Formula & Space group & Method & Volume [Å³ per atom] \\
\hline
monoclinic HfNbO4 & P21/c & r²SCAN & 12.3 \\